Calculated properties

Crystal & Symmetry & Case & Method & Remark & Calculated energy band gap [eV] \\
\hline
B19 VPt(0 0 1) slab & - & t$_{film}$ = 9.5 Å & DFT-r2SCAN & - & 0.00 \\
TiVPtSe$_{6}$ & Cm & 2D sheet, 2 ML & HSE06+D3(BJ) & doubtful: the run may have ended in a false, metastable or unconverged electronic or spin state & 0.00 \\
Cu$_{3}$In & Immm & - & DFT-HSE06 & - & 0.00 \\
Sr$_{2}$IrPtGa$_{4}$ & Pm & - & DFT (LDA) & - & 0.00 \\
MgLa$_{2}$PtO$_{6}$(0 1 0) slab & P2$_{1}$/c & t$_{film}$ = 8.5 Å & DFT-PBEsol & - & 0.37 \\
Ru$_{2}$Rh$_{3}$Pt$_{4}$ & C2/m & - & HSEsol & - & 0.00 \\
Zr$_{2}$TiIr$_{2}$In$_{3}$(0 1 0) slab & Amm2 & t$_{film}$ = 12.9 Å & DFT-HSE06 & - & 0.00 \\
Ta$_{2}$Ni$_{2}$GeSi & Pmc2$_{1}$ & - & DFT-HSE06 & - & 0.00 \\
CaMgP2TeSe5 & P1 & - & HSE06+D3 & - & 2.64 \\
Zr$_{2}$TiNi$_{4}$Si$_{4}$ & Imm2 & - & DFT-HSE06 & - & 0.00 \\
BiGaSe$_{3}$(1 1 0) slab & P2$_{1}$/m & t$_{film}$ = 13.9 Å & DFT (LDA) & - & 1.07 \\
Mg2Y3Ag & P4/mmm & - & DFT-HSE06 & - & 0.00 \\
Y3Rh2Sn & P4/mmm & - & HISS & - & 0.00 \\
InCu$_{3}$Au$_{4}$Sn$_{4}$(1 0 0) slab & C2/m & t$_{film}$ = 6.6 Å & DFT-HSE06 & - & 0.00 \\
Pd$_{3}$Ag(0001) slab & P6$_{3}$/mmc & t$_{film}$ = 6.9 Å & DFT-r2SCAN & - & 0.00 \\
Pt$_{5}$PdTe$_{12}$ & C2/m & - & r²SCAN+D3(BJ) & - & 0.00 \\